Calculated properties

| Crystal | Space group | Case | Theory | Result |
|---|---|---|---|---|
| BaSn$_{3}$O$_{4}$ | P$\bar{6}$2c, no. 190 | - | r²SCAN | shear modulus G 23 GPa; Young modulus 58 GPa |
| ScTeBr | Pmmn, no. 59 | wavelength: 193, thickness: 2000, diameter: 50, bias: 3, gap: HSE06, bands: hse06 | AMSET (on HSE06's bands) | electron drift mobility in the photodiode 9.6 cm²/Vs; hole mobility in the photodiode 51.9 cm²/Vs |
| Sr$_{2}$Pd$_{5}$Sb$_{3}$ | Ibam, no. 72 | (011) slab | r²SCAN | specific surface energy 0.75 J/m^2 |
| Y$_{5}$Al | C2/m, no. 12 | gap: HSE06, wavelength: 365, period: 100, width: 30, height: 150 | r2SCAN+rVV10, with independent particles | film n at 365 nm 1.65; imaginary refractive index k of the film at 365 nm 2.69 |
| defect chalcopyrite CdAl$_{2}$Te$_{4}$ | I$\bar{4}$, no. 82 | - | HSEsol | calculated E$_{gap}$ 2.54 eV |
| La$_{2}$Cu$_{7}$Ga$_{3}$ | P2/m, no. 10 | - | r²SCAN | Drude plasma frequency calculated with r2SCAN 4.62 eV; 300 K resistivity of 8-nm-wide square nanowires calculated with the r²SCAN functional 32.4 micro-ohm cm; electrical resistivity due to phonon scattering at 77 K, calculated with Ziman's formula and the r2SCAN functional 4.08 micro-ohm cm; Drude relaxation time at room temperature 10.2 fs; temperature coefficient of the phonon-limited resistivity at room temperature in r2SCAN 0.352 % per K; resistivity ratio of the least conductive to the most conductive direction at the r2SCAN level 1.38 |
| ordered PbSe$_{0.5}$S$_{0.5}$ | R$\bar{3}$m, no. 166 | - | r2SCAN+rVV10 | volume 27.6 Å^3/atom |
| ZrCuSn | Pnma, no. 62 | - | a calculation of the electrons' pair interaction (RPA screening on LDA's bands) | electron-electron repulsion parameter μ 0.22 |
| MnRh$_{4}$In$_{3}$ | P4/mmm, no. 123 | - | r2SCAN, with independent particles | imaginary refractive index k of the film at 193 nm 1.51; film n at 193 nm 1.99; thickness needed to block 193 nm light to OD 3 70 nm |
| La$_{2}$ZrS$_{5}$ | Pnma, no. 62 | temperature: 300 | HSE | lattice contribution to the thermal conductivity at room temperature, maximum over all directions (Boltzmann transport, HSE06) 2.70 W/(m K); HSE06-BTE average κ$_{lat}$ at room temperature with no isotope scattering 2.21 W/(m K); relative contribution of four-phonon processes to the scattering of heat-carrying modes at room temperature, from the Boltzmann transport equation with HSE06 9.2 %; mean free path above which phonons carry half of the heat at room temperature (Boltzmann transport, HSE06) 29.8 nm; BTE-calculated a-axis lattice thermal conductivity κ$_{L}$ at room temperature at the HSE06 level 1.68 W/(m K); lattice thermal conductivity κ$_{b}$ at room temperature from HSE06 BTE calculations 2.70 W/(m K) |
| RbAsF$_{6}$ | R$\bar{3}$, no. 148 | - | r2SCAN+rVV10 | calculated E$_{gap}$ 6.57 eV |
| MgGa$_{2}$SiN$_{4}$ | I$\bar{4}$2m, no. 121 | - | r²SCAN | ion-clamped dielectric constant (r²SCAN) 4.78 |
| Fe$_{3}$Ni | Cmmm, no. 65 | - | r²SCAN | max. atomic moment 2.86 μ_B; magnetization 2.24 T; absolute value of the spin polarization at E$_{F}$ 63 %; E(lowest non-FM order) − E(FM) 42 meV per magnetic atom |
| FeRh5Ga4 | R-3m | - | r²SCAN | bulk modulus 215 GPa |
| LiGe2N3 | Cmc21 | - | r²SCAN | κ$_{L}$ along a at room temperature (BTE, r2SCAN) 41.94 W/(m K); b-axis lattice thermal conductivity at room temperature from the Boltzmann transport equation with r2SCAN 53.55 W/(m K); phonon thermal conductivity along the c axis at room temperature from r2SCAN Boltzmann transport calculations 61.83 W/(m K); phonon mean-free-path at a normalised accumulated thermal conductivity of 0.5 at room temperature (Peierls–Boltzmann equation, r²SCAN) 209.1 nm; mean κ$_{lat}$ at room temperature with no phonon–isotope scattering (r2SCAN phonon BTE) 58.45 W/(m K); r2SCAN BTE 4ph share of heat-carrying phonon scattering at room temperature 2.6 % |
| YVO$_{2}$(SeO$_{3}$)$_{2}$ | P2$_{1}$/c, no. 14 | - | HSE | E$_{form}$ -1.91 eV atom⁻¹ |
| Ag7Sn | P-6m2 | - | GGA-PBEsol | total magnetic moment per atom 0.00 μB/atom |
| Rb2GeBr2F4 | I4/mmm | - | BSE on r2SCAN | linear dichroism at the F 1s absorption edge 2.23 Mb; BSE core-exciton binding energy of the first F K-edge peak 3.4 eV |
| HfW$_{2}$O$_{8}$ | C2/c, no. 15 | - | r²SCAN | CB to CB+1 separation ΔE at the CBM k-point 0.47 eV; minimum splitting between the top two valence bands near the VBM 0.00 eV; hole effective mass in the lightest direction 2.17 m0; hole effective mass in the heaviest direction 10.26 m0; absolute VBM offset between spin channels 0.00 eV; separation ΔE between the top valence band and the next lower band at the hole band edge 0.09 eV |
| ZrOTe | P4/nmm, no. 129 | temperature: 900, bands: hse06, doping: 21 | r2SCAN's bands fitted to HSE06's (with spin-orbit coupling) | bandgap of the input band structure (HSE06 with spin-orbit coupling, negative if the bands overlap) 1.03 eV |
| In2Zr3Te6 | C2/m | - | r²SCAN | phonon mean-free-path at a normalised accumulated thermal conductivity of 0.5 at room temperature (Peierls–Boltzmann equation, r²SCAN) 6.2 nm; r2SCAN BTE 4ph share of heat-carrying phonon scattering at room temperature 15.1 % |
| V$_{4}$WCr | Cmmm, no. 65 | - | r²SCAN | bulk modulus 175 GPa |
| AgGaTeSe | Cc, no. 9 | - | r2SCAN+rVV10 | bulk modulus 55 GPa |
| RbCuO | I4/mmm, no. 139 | - | PBEsol with ACBN0's U's | mean ACBN0 U_p of the most electronegative anion 3.4 eV |